Calculated properties

## monoclinic ZrO2 [P21/c], Ca on Zr's site next to N on O's site, charge +2, spin 1/2, on the O site with 3 Zr at a mean 2.09 Å, about C1 symmetry, nucleus: Zr with 7 O at 2.04 to 2.32 Å, 3.12 Å from the atom with the most spin
HSE06 results
remark: the isotropic part is numerically unsure by about 3 MHz; the isotropic part lacks core polarization
⁹¹Zr hyperfine interaction tensor eigenvalue closest to zero: -12.2 MHz
⁹¹Zr principal hyperfine coupling constant of intermediate magnitude: -12.4 MHz
A(⁹¹Zr) principal value (largest in magnitude): -18.9 MHz

## GaInO4Zn [P2/m], Au replacing Ga, Ga and Zn ordered in rows, charge -1, spin 1/2, about Cs symmetry, nucleus: In with 6 O at 2.15 to 2.22 Å, 3.64 Å from the atom with the most spin, mean of 2 alike
r2SCAN on HSE06 geometries results
¹¹⁵In nuclear quadrupole coupling constant: 156 MHz
Voronoi spin population of the atom: 0.000 electrons

## clean MgO(100), band of the antisymmetric N-C stretch of CH3 bonded to N (one mode per cell) at the reacting site after the step SiMe3(NMe2) → SiMe3* + NMe2*, cell area 1.4 nm²
rev-vdW-DF2 results
remark: such values missed their lab check in r2SCAN+rVV10; the product may have lower forms
band position (harmonic approximation): 1133 cm⁻¹

## reaction Co(Me-amd)2(g) + 2 HCHO(g) → Co(s) + 2 C2H2(g) + 4 HCN(g) + 2 CO(g) + 7 H2(g), Me-amd: N,N'-dimethylacetamidinate
ωB97M-V with measured sublimation enthalpies results
remark: this method missed its lab check
enthalpy of reaction at 298 K: 9.35 eV

## a-InGaO (In:Ga = 1:5), nearest metal to an H on metal at an O vacancy holding one H (charge -1; with two electrons trapped on metals)
LAK ΔSCF on r2SCAN geometries results
remark: not checked against measurements; a learned potential made the glass; without the cell's charged background, about 0.2 eV higher per unit of positive charge; some sites may ionize in a larger cell; some sites include a lasting rearrangement of the glass; most sites are probably less stable than at charge +1
Ga 2p binding energy minus its mean value in the defect-free film (averaged over 22 Ga sites): -0.23 eV
lowest Ga 2p chemical shift from the mean gallium binding energy in the defect-free film (22 sites where the atom is gallium): -1.00 eV
ΔBE(Ga 2p) relative to the Ga mean in the defect-free film (max of 22 Ga sites): 0.56 eV
average Ga 2p BE shift for the 11 sites with 3 O and 1 H nearest neighbors (vs. the Ga mean in the defect-free film): -0.25 eV
average Ga 2p BE shift for the 10 sites with 4 O and 1 H nearest neighbors (vs. the Ga mean in the defect-free film): -0.15 eV

## diamond (C), N on a lattice site adjacent to Mg on a lattice site, charge +1, spin 1, about C3v symmetry, nucleus: N with 3 C at 1.49 Å and 1 Mg at 1.80 Å, part of the defect, 3.02 Å from the atom with the most spin
HSE06 results
isotropic part of the nitrogen-14 hyperfine tensor: -1.75 MHz
¹⁴N anisotropic hyperfine constant b (A∥ = a + 2b): -0.02 MHz
quadrupolar coupling constant C_Q for nitrogen-14: -6.91 MHz
η_Q: 0.00
Voronoi spin population of the atom: 0.000 electrons
s contribution to the site's PAW-sphere spin magnetisation: -0.001 electrons

## In2O3(111) (bixbyite, hydroxylated, bridging OH: 3.4 nm⁻²), O atom (bonded to C, and to In of the surface) of intact adsorbed HCOOH, at a coverage of 0.56/nm²
r2SCAN ΔSCF on r2SCAN+rVV10 geometries results
remark: at best metastable, as a reacted form is lower
BE(O 1s) relative to E_vac of the surface prior to adsorption (single-line experimental calibration): 535.09 eV
O 1s core-level shift with respect to the substrate line: 1.22 eV
initial-state component of the O 1s binding energy shift with respect to the substrate line: 0.05 eV
O 1s final-state shift vs. the substrate line: 1.17 eV

## AlNi [Pm-3m], helium trapped by the nickel vacancy, He neighbors: 8 Al + 6 Ni, incl. vacancy formation energy, μ(He) from He(g), μ(Ni) from elemental Ni
PBEsol on rescaled r2SCAN geometries results
remark: not checked against measurements
heat of solution without zero-point correction: 2.87 eV
solution energy including r2SCAN zero-point energy: 2.96 eV

## amorphous In-Ga-Zn oxide (In:Ga:Zn = 2:1:2), In atom (with a share of the trapped electrons; neighbours O at 2.09, 2.12, 2.19 and 2.22 Å; nearest metal In at 2.87 Å; 4.29 Å from the defect) at interstitial H (charge -1; as a hydroxyl; nearest metals Zn at 2.5 Å, In at 2.8 Å, In at 3.0 Å, In at 3.1 Å and Zn at 3.2 Å)
HSE06 on r2SCAN geometries results
remark: such values missed their lab check, which had only other elements; a learned potential made the glass; metals trap two of the electrons, and in HSE06 such forms are almost never as stable as charge +1
indium-115 quadrupolar coupling C_Q: 128 MHz
asymmetry parameter η of the electric field gradient tensor: 0.24

## zinc-blende GaSb, Ir replacing Ga
DD-RSH-CAM results
d_NN(Ir–Sb) at q = -2: 2.48 angstrom
magnitude of the Ir displacement from its lattice site for defect charge -2: 0.11 angstrom

## ligand-exchange pathway from HfCl4 + In(CH3)3 to Hf(CH3)Cl3 + In(CH3)2Cl in the gas phase
transition-state theory with Eckart tunneling on PW6B95-D3(BJ)//ωB97X-D3(BJ) results
remark: not checked against measurements; overstated, as the saddle lies below the reactants
log10 of the bimolecular rate constant in cm³/(molecule·s) at 100 °C (high-pressure limit): -12.5
log10 of the bimolecular rate constant in cm³/(molecule·s) at 200 °C (high-pressure limit): -12.8
log10 of the bimolecular rate constant in cm³/(molecule·s) at 300 °C (high-pressure limit): -13.1
log10 of the bimolecular rate constant in cm³/(molecule·s) at 400 °C (high-pressure limit): -13.3

## amorphous Ga-Zn oxide (Ga:Zn = 2:1), Ga atom (bonded to 4 O at 1.82 to 1.88 Å) (the lower in coupling of 2 such), defect-free, quenched sample 6
HSE06 on r2SCAN geometries results
remark: such values missed their lab check; a learned potential made the glass
C_Q (e²qQ/h) of ⁷¹Ga: -7.2 MHz

## Cl interstitial near the amorphous Al2O3/amorphous InGa3Zn2O8 interface, 1.3 Å into the amorphous InGa3Zn2O8 from interface 2, bonded to 1 Ga + 1 In + 1 Zn at charge +1, bonded to 1 Ga + 1 Zn at charge -1, Fermi level at the VBM of amorphous InGa3Zn2O8, against Cl2 molecules
HISS results
remark: one site in one model; includes a wider rearrangement of the stack; the defect moves or rebonds away from this site; not checked against measurements
formation energy, charge state -1: 2.96 eV

## Si-O bond breaking by acid hydrolysis (H3O⁺, aqueous) in the Si(OSiH3)2(OH)-OH cluster model of SiO2, explicit solvation by 3 further H2O, 1 mol dm⁻³ etchant, by an associative mechanism
r2SCAN-D4/SMD//B3LYP-D4 results
remark: this method missed its lab check; the change with temperature is unreliable; probably too high, as the hydronium must stay beside the bond
common logarithm of the transition-state theory (TST) rate per bond per second in 1 molar etchant at 80 °C: 0.5
common logarithm of the transition-state theory (TST) rate per bond per second in 1 molar etchant at 160 °C: 1.1

## amorphous In-Ga-Zn oxide (In:Ga:Zn = 2:3:1), In atom (bonded to 6 O; 3.27 Å from the defect) at an O vacancy with one H 2.6 Å away (charge -1; as H on metal; the missing O was bonded to 3 In; the metals nearest to the vacant site are In at 1.5 Å, In at 2.0 Å, In at 2.3 Å, Ga at 3.1 Å and Zn at 3.2 Å)
r²SCAN results
remark: such values missed their lab check, which had only other elements; a learned potential made the glass; metals trap two of the electrons, and in HSE06 such forms are almost never as stable as charge +1; the sign means little, as η is near 1
indium-115 quadrupolar coupling C_Q: 149 MHz
asymmetry parameter η of the electric field gradient tensor: 0.95

## Al2Au [Fm-3m], phosphorus trapped by the aluminum vacancy
RPBE on rescaled r2SCAN geometries results
remark: not checked against measurements; the lowest interstitial has a host atom off its site, which may take a high barrier to reach; in the undisturbed crystal it would dissolve less, bind to vacancies more strongly and perhaps move faster
log₁₀ c_v for 50% P trapping at 100 °C (c_v in vacancies per host atom): -26.2
log₁₀ c_v for 50% P trapping at 400 °C (c_v in vacancies per host atom): -14.3
log₁₀ c_v for 50% P trapping at 800 °C (c_v in vacancies per host atom): -8.8

## α-quartz GeO2 [P3_121], Li replacing Ge
HSE06 results
d_NN(Li–O) at q = 0: 1.86 angstrom
magnitude of the Li displacement from its lattice site for defect charge 0: 1.29 angstrom
d_NN(Li–O) at q = -1: 1.81 angstrom
magnitude of the Li displacement from its lattice site for defect charge -1: 1.05 angstrom
d_NN(Li–O) at q = -2: 1.80 angstrom
magnitude of the Li displacement from its lattice site for defect charge -2: 0.44 angstrom

## Y2Si2O7 (amorphous), one Ar atom, static, min.-energy site, 1 cell, d(center–nearest atom) = 2.56 Å in pristine glass, min. contact d(Ar···O) = 2.74 Å
r2SCAN+rVV10 results
remark: a learned potential made the glass
net Bader charge of the argon atom: -0.02 e
maximum host-atom displacement: 0.21 angstrom
glass strain energy: 0.15 eV

## amorphous In-Ga-Zn oxide (In:Ga:Zn = 4:1:1), O atom (bonded to 2 In and 1 Zn; 3.12 Å from the defect) at interstitial H (charge +1; as a hydroxyl; nearest metals Ga at 2.6 Å, In at 2.6 Å, In at 2.8 Å, In at 3.0 Å and In at 3.3 Å)
LAK on r2SCAN geometries results
remark: such values missed their lab check; a learned potential made the glass; the structure isn't a minimum in HSE06; includes a lasting rearrangement of the glass
C_Q(¹⁷O): 3.98 MHz

## cubic Y2O3 [Ia-3], Hf on Y's site next to N on O's site, charge -1, spin 1/2, on the Y site with 6 O at a mean 2.28 Å, about C1 symmetry, nucleus: Y with 6 O at 2.24 to 2.38 Å, 3.81 Å from the atom with the most spin
DD-PBE0 on HSE06 geometries results
Voronoi spin population of the atom: 0.129 electrons

## monoclinic HfO2, Sn replacing Hf adjacent to In replacing Hf, charge 0, spin 1/2, about C1 symmetry, nucleus: In with 7 O at 2.10 to 2.38 Å, part of the defect, 2.22 Å from the atom with the most spin
HSE06 results
remark: a lower, rearranged state exists; the isotropic part lacks core polarization
¹¹⁵In isotropic hyperfine constant: -63.1 MHz
axial component of the ¹¹⁵In hyperfine tensor, (A∥ − a_iso)/2: -1.68 MHz

## Ru [P6_3/mmc], Sb on a lattice site
r²SCAN results
Sb Bader charge: 0.45 e
magnetic moment on the Sb atom: 0 Bohr magnetons
minimum Sb-Ru distance: 2.71 angstrom

## the reaction Co(CH3N(CH2)CH2CH2N(CH3)CH3)* → Co* + CH3N(CH2)CH2CH2N(CH3)CH3* on Co/Si-terminated CoSi2(110)
harmonic transition-state theory on optB88-vdW//rev-vdW-DF2 results
remark: the same calculation in rev-vdW-DF2 missed its lab check on barriers; an earlier saddle may be higher
base-10 logarithm of the forward reaction rate constant in s⁻¹ at 200 °C: 7.6
base-10 logarithm of the forward reaction rate constant in s⁻¹ at 300 °C: 8.5
base-10 logarithm of the forward reaction rate constant in s⁻¹ at 400 °C: 9.2
log10 of the reverse rate constant in s⁻¹ at 300 °C, per site at unit coverages: 3.2

## Si(100)-(2×1), with one F on each dimer atom, etch step (*Si)2SiF2 + Cl(g) → (*Si)SiClF2 + *Si• (Cl• breaking the Si-Si back bond; once the site has reacted with 1 F2), 1.18 nm² cell
rev-vdW-DF2//r2SCAN+rVV10 results
remark: not checked against measurements; the path was followed in a higher electronic state; without the halogen atom's spin-orbit coupling
energy of reaction, separated reactants to product: -2.04 eV

## ordered Mg0.25Zn0.75Se [P-43m], C replacing Zn, ordered alloy, under the most favorable growth conditions for the defect, Δμ_C = 0 eV and Δμ_Zn = -1.67 eV relative to the elemental phases
r2SCAN with HSE06 band edges results
remark: not checked against measurements
formation energy E_f of the defect with charge +2 for a Fermi level at the top of the valence band: 2.93 eV
formation energy E_f of the defect with charge +1 for a Fermi level at the top of the valence band: 3.75 eV
formation energy E_f of the defect with charge 0 for a Fermi level at the top of the valence band: 5.13 eV
formation energy E_f of the defect with charge -1 for a Fermi level at the top of the valence band: 7.00 eV
formation energy E_f of the defect with charge -2 for a Fermi level at the top of the valence band: 9.44 eV
formation energy E_f of the defect with charge -3 for a Fermi level at the top of the valence band: 12.04 eV

## zinc-blende Si0.5Ge0.5, Cd replacing Si, an ordered alloy, charge -1, spin 1/2, about Cs symmetry, nucleus: Ge with 4 Si at 2.39 to 2.40 Å, 3.79 Å from the atom with the most spin
HSE06 results
remark: sensitive to the k-mesh
Voronoi spin population of the atom: 0.031 electrons
s contribution to the site's PAW-sphere spin magnetisation: 0.002 electrons
N_p↑ − N_p↓ in the atom's PAW sphere: 0.018 electrons
d-orbital spin population in the atom's PAW sphere: 0.001 electrons

## gas-phase ligand-exchange TS for RhF6 + In(CH3)3 → Rh(CH3)F5 + In(CH3)2F, quartet path, step 2 of 2
ωB97X-D3(BJ) results
absolute frequency of the imaginary mode: 146 cm⁻¹
fluorine–indium interatomic distance for the additional bond joining the reactants: 2.11 angstrom
F-In Mayer bond order (extra bond between the reactants): 0.37
q_Hirshfeld (first reactant fragment): -0.80 e
N_α − N_β on the first reactant fragment: 1.16

## HNMe2 adsorbed on bare Ge(111), with adatoms and rest atoms (2×2), coverage 0.60 per nm², intact
r2SCAN+rVV10 results
shortest bond from adsorbate N to surface Ge: 2.25 angstrom
largest change in d(C–N) from the free to the adsorbed molecule: 0.016 angstrom

## clean (010) face of beta-Ga2O3, etch step *OH + *OH → *O + H2O(g) (H2O forming from OH and a neighbouring OH; once the site has reacted with 2 HF), 1.37 nm² surface cell
HSE06-D3(BJ)//r2SCAN+rVV10 results
remark: not checked against measurements; a higher saddle may lie on the way; the initial surface may have a lower form; the saddle covers only a later part of the step; the surface is metastable, as it has a lower form
E_act: 1.81 eV

## amorphous Ga-Zn oxide (Ga:Zn = 1:1), O atom (of a hydroxyl; neighbours Ga at 1.86 Å (which has 4 O), Zn at 2.02 Å (4 O); H at 0.986 Å; 0.99 Å from the defect) at interstitial H (charge +1; as a hydroxyl; nearest metals Ga at 2.3 Å, Ga at 2.3 Å, Zn at 2.4 Å, Ga at 2.7 Å and Zn at 3.0 Å)
LAK on r2SCAN geometries results
remark: such values missed their lab check; a learned potential made the glass; includes a lasting rearrangement of the glass; the sign means little, as η is near 1
C_Q(¹⁷O): 5.86 MHz
asymmetry parameter η of the electric field gradient tensor: 0.94

## hydroxylated α-Al2O3(0001), with 5.1 terminal OH and 5.1 bridging OH per nm², surface O atom (bonded to 3 Al; accepting an H bond from O; 2.3 Å below the adsorbate-free surface's top heavy atom) beside intact adsorbed EtOH, coverage 0.73 per nm²
r2SCAN ΔSCF on r2SCAN+rVV10 geometries results
remark: a bond of the surface opens
BE(O 1s) relative to E_vac of the surface prior to adsorption (single-line experimental calibration): 536.42 eV
O 1s core-level shift with respect to the substrate line: -0.11 eV
initial-state component of the O 1s binding energy shift with respect to the substrate line: -0.27 eV
O 1s final-state shift vs. the substrate line: 0.16 eV

## gaseous BH2, name: boron dihydride
binary-encounter-Bethe (BEB) theory on G0W0 levels//ωB97X-D3(BJ) results
remark: not checked against measurements
Maxwellian electron-impact ionization rate coefficient at T_e = 2 eV: 1.5e-16 m³/s
Maxwellian electron-impact ionization rate coefficient at T_e = 3 eV: 9.7e-16 m³/s
Maxwellian electron-impact ionization rate coefficient at T_e = 5 eV: 5.4e-15 m³/s
Maxwellian electron-impact ionization rate coefficient at T_e = 10 eV: 2.5e-14 m³/s